crystal & symmetry & functional & result \\
\hline
BaClF₂Na & P4mm & r²SCAN & effective hole mass parallel to the ab plane 2.8 m0 \\
potassium calcium tin telluride (K₂CaSnTe₄) & I-42m & r2SCAN+rVV10 & effective hole mass parallel to the ab plane 0.74 m0; c-axis hole effective mass 3.3 m0 \\
F₂KO₂P & Pnma & r²SCAN & hole effective mass along the b axis 3.8 m0; c-axis hole effective mass 10 m0 \\
AuPSSe₂Tl & C2/m & r2SCAN+rVV10 & hole effective mass along the b axis 0.50 m0; hole effective mass at 18° from [101] 0.78 m0; hole effective mass at 6° from [10−1] 5.5 m0 \\
rubidium tin fluoride (Rb₂SnF₈) & C2/m & r²SCAN & hole effective mass along the b axis 7.5 m0; hole effective mass at 12° from the normal to the bc plane 13 m0; hole band mass in a direction inclined at 12° to [001] 46 m0 \\
magnesium tin vanadium oxide (Mg₃₀SnVO₃₂) & P4/mmm & r2SCAN+U & effective hole mass parallel to the ab plane 2.9 m0; c-axis hole effective mass 25 m0 \\
FrRbS2 & Imm2 & r2SCAN+rVV10 & hole effective mass along the b axis 1.1 m0; c-axis hole effective mass 2.4 m0; effective mass of holes in the a direction 3.6 m0 \\
Cl₈H₂NaRu & C2/m & r2SCAN+rVV10 & hole effective mass along the b axis 1.2 m0; effective mass of holes in the a direction 1.9 m0; c-axis hole effective mass 28 m0 \\
BaDy2MnO5 & Pnma & r2SCAN+U & hole effective mass along the b axis 1.9 m0; c-axis hole effective mass 44 m0 \\
lithium copper magnesium fluoride (Li₂CuMgF₆) & P1 & r²SCAN & hole effective mass at 9° from [01−1] 30 m0 \\
FMoO₄Sm & P2₁/c & r²SCAN & hole effective mass at 21° from [101] 2.7 m0; hole effective mass along the b axis 3.4 m0; hole effective mass at 6° from [10−1] 30 m0 \\
C₇H₁₁NO₅ & P-1 & r2SCAN+rVV10 & hole effective mass at 4° from [1−10] 3.3 m0; hole effective mass at 3° from [110] 44 m0 \\
cesium iridium oxide (CsIrO₄) & I4₁/a & r²SCAN & effective hole mass parallel to the ab plane 31 m0 \\
barium hafnium oxide (Ba₂HfO₄) & I4/mmm & r²SCAN & effective hole mass parallel to the ab plane 3.4 m0; c-axis hole effective mass 0.94 m0 \\
ordered Cs₃AuBr₁.₅Cl₀.₅ & C2/m & r2SCAN+rVV10 & hole effective mass along the b axis 3.0 m0; hole band mass in a direction inclined at 2° to [001] 14 m0 \\
SbCl3 & Pnma & r2SCAN+rVV10 & c-axis hole effective mass 2.3 m0; effective mass of holes in the a direction 2.6 m0; hole effective mass along the b axis 2.7 m0 \\